First-principles data

| Compound | Symmetry | Method | Mixing enthalpy with respect to F-43m BP and F-43m BSb [meV/atom] |
|---|---|---|---|
| B2SbP | P-4m2 | DFT-PBE | 140.6 |